gaseous Mg(OH)(hfac), name: (hexafluoroacetylacetonato)(hydroxo)magnesium by PBE0-D3(BJ)//ωB97X-D3(BJ) (remark: not checked against measurements) -> vertical ionization potential 9.84 eV, adiabatic ionization energy 9.73 eV, vertical first electron affinity 1.48 eV, adiabatic electron affinity 2.02 eV, anion vertical electron detachment energy (VEDE) 2.48 eV
hydroxylated α-cristobalite SiO2(101) (single silanols, 4.9 OH/nm²), reaction O-NbF4* + H2O → O-NbF3(OH)* + HF (co-reactant's ligand exchange; following O-H* + NbF5 → O-NbF4* + HF; the grafted Nb is bonded to one O and one OH of the surface), A_cell = 1.63 nm² by r²SCAN+rVV10 (remark: this method missed its lab check on barriers) -> energy barrier relative to the adsorbed reactants 0.88 eV, ΔETS (vs. separated reactants) -0.09 eV, reverse energy barrier from the product state before desorption 0.02 eV, overall activation energy (maximum energy increase from any state to any later state, including desorption) 1.43 eV
bilayer of H-WSTe (S-W-Te from the bottom) on H-WSTe (Te-W-S from the bottom) in AbA BaB stacking, bottom-up stacking notation, uppercase anions by rev-vdW-DF2 with spin-orbit coupling (remark: not checked against measurements) -> VBM at Γ relative to the vacuum level above -3.851 eV, layer 1 character of the valence-band maximum (bottom layer = 1) 50 %, layer 2 character of the valence-band maximum (bottom layer = 1) 50 %, CBM at 0.56 of Γ→K vs. vacuum (top surface) -3.378 eV, CBM weight on layer 1 from the bottom 50 %, CBM weight on layer 2 from the bottom 50 %
Si2N2O (Cmc21), Al on Si's site next to P on Si's site, charge +1, spin 1/2, about C1 symmetry, nucleus: P with 1 O at 1.52 Å and 3 N at 1.64 to 1.65 Å, part of the defect, 4.05 Å from the atom with the most spin by HSE (remark: the isotropic part lacks core polarization) -> eigenvalue of A(³¹P) closest to zero -0.23 MHz, intermediate-magnitude principal value of the ³¹P hyperfine tensor -1.39 MHz, strongest principal phosphorus-31 hyperfine coupling -1.46 MHz
aqueous cleavage of the Si-O bond of Si(C(CH3)3)(CH3)2-OSiH3 (a cluster model of a silylated oxide or low-k film) by H3PO4, explicit solvation by 3 extra waters, 1 molar etchant, direct channel, not via an adduct by ωB97M-V/SMD//B3LYP-D4 (remark: this method missed its lab check) -> gas-phase electronic component of the free-energy barrier at 25 °C 10.8 kJ/mol, implicit solvation contribution to the free energy barrier at 25 °C 55.0 kJ/mol, zero-point correction to the Gibbs free energy barrier at 25 °C 6.0 kJ/mol, thermal contribution to the activation enthalpy (excluding zero-point energy) at 25 °C -0.8 kJ/mol, activation entropy term −TΔS‡ at 25 °C 56.9 kJ/mol
transition state of the gas-phase reaction Hf(MeCp)2(CH3)2 + cyclo[OSiH2OSiH2OSiH2] → Hf(OSiH2OSiH2OSiH2(cyclo[C(CH3)CHCHCHCH]))(MeCp)(CH3)2, singlet path; second reactant: a molecular model of a siloxane ring of three Si; surface modeled: silica by ωB97X-D3(BJ) (remark: another of the model's groups binds in the highest saddle, which may lie too low) -> Si···C separation in the nascent bond 2.05 Å, Mayer's bond order for the nascent silicon-carbon bond 0.72
elementary step CH3F* + * → CH3* + F* on Ir(100) by rev-vdW-DF2 (remark: this method missed its lab check) -> Ea from the adsorbed reactant 1.44 eV, transition-state energy relative to the gas-phase reactant 1.21 eV
V2N (divanadium nitride) (P-31m, no. 162), vacancy-mediated migration of Mn, on the V sublattice, in a pair with one V vacancy by optB86b-vdW on r²SCAN geometries (remark: not checked against measurements) -> vacancy–solute binding energy, positive for attraction 0.27 eV
MoN (molybdenum mononitride) (Pnma, no. 62), point defect Rh(Mo) by r²SCAN -> QTAIM atomic charge q(Rh) 0.57 e, atomic magnetic moment of rhodium 0 μB, relaxation volume 0.4 Å^3, d_min(Rh-N) 2.13 Å, d_min(Rh-Mo) 2.70 Å
gaseous SnF4(OMe2), name: (dimethyl ether)tetrafluorotin by binary-encounter-Bethe (BEB) theory on G0W0 levels//ωB97X-D3(BJ) (remark: this method missed its lab check) -> peak total electron-impact ionisation cross-section 14.8 Å²
4H-silicon carbide, B(Si)-Ga(Si) associate, 4H polytype, charge -1, spin 1/2, on the hexagonal site of Si and the hexagonal site of Si, about C1 symmetry, nucleus: C with 3 Si at 1.85 to 1.87 Å and 1 Ga at 1.98 Å, 3.29 Å from the atom with the most spin by r²SCAN on HSE06 geometries -> ∫(ρ↑ − ρ↓) dV over the atom's Voronoi cell 0.062 electrons
O diffusion into the Si/Ti-terminated TiSi(210) surface, axes b < c < a, the most weakly bound atom of an adsorbed layer of 10.3 O atoms/nm² (10 per cell), with the others left on the surface, from its most stable site up to 2.15 Å deep to that 2.15 to 4.3 Å deep by BEEF-vdW on rescaled rev-vdW-DF2 geometries (remark: not checked against measurements) -> overall activation barrier Ea (not ZPE-corrected) 2.90 eV